Calculations on BaCaWO3F4 in Cc, #9 with DFT (PBEsol) yield a mean distance from Ba to its 10 nearest neighbours of 2.884 Å and a mean distance from Ca to its 10 nearest neighbours of 2.658 Å.